Computed values

trigonal KLa2Te3 in P-3m1 / r²SCAN / surface energy γ of the lowest-energy face in its most stable termination 0.39 J/m2 / work function Φ for the most stable facet and termination 0.95 eV
orthorhombic BaFe3CuAs3 in Pccm / r²SCAN / surface energy γ of the lowest-energy face in its most stable termination 0.52 J/m2 / work function Φ for the most stable facet and termination 2.31 eV